Simulation summary

| formula | symmetry | system | method | remark | result | experiment |
|---|---|---|---|---|---|---|
| CsFeZn3F9 | P-6c2 | - | PBE+U | - | volume per atom 20 Å3/atom | - |
| Ag$_{4}$In$_{2}$SnSb | Pmm2, orthorhombic | pressure: 3 GPa | GGA-PBE | - | density of states N(E) averaged over approximately E$_{F}$ ± 0.2 eV 0.388 states/eV per atom | - |
| β-CrPO4 | Cmcm | - | GGA-PBEsol | not the ground state | electron effective mass 1.19 mₑ | - |
| Be$_{2}$AlN$_{2}$Cl | P$\bar{6}$m2, hexagonal | - | GGA-PBE | - | volume per atom 10 Å3/atom | - |
| MgAg2Cd | Fm-3m | - | GGA-PBE | - | K$_{0}$ 71 GPa | - |
| In$_{2}$Al$_{3}$NP$_{4}$ | R3m, rhombohedral | - | r²SCAN | doubtful: the gap is so narrow that the bands may be crossed or inverted | calculated lowest direct bandgap 0.043 eV | - |
| WMoSe3Te | P3m1 | -1.2% biaxial strain in the (0001) plane | DFT-LDA | - | calculated band gap 0.5 eV | - |
| Ta | Im$\bar{3}$m, cubic | - | optB86b-vdW | - | K$_{0}$ 206 GPa | bulk modulus = 196 GPa (bcc, single crystal, 300 K, adiabatic) |
| NaCoF4 | Cmmm | - | GGA-PBE | - | largest local spin magnetic moment μ$_{spin}$ 3.194 Bohr magnetons | - |
| tetragonal PbTiO$_{3}$ | P4mm, tetragonal | (001)-plane biaxial strain: -1% | GGA-PBE | - | ε$_{zz}$ (z normal to the (001) plane) 1.968 % | - |
| TaNbO$_{5}$ | Pmc2$_{1}$, orthorhombic | (010)-plane biaxial strain: +1.5% | r²SCAN | - | a-axis lattice constant 3.610 angstrom; lattice parameter b 12.10 angstrom; c-axis length 5.657 angstrom; density 4.755 g/cc; mean nearest-neighbor separation 1.856 angstrom; smallest first-neighbour distance of oxygen 1.793 angstrom | - |
| Cd$_{3}$MnS$_{4}$ | Pmm2, orthorhombic | - | GGA-PBEsol | - | volume per atom 23 Å3/atom | - |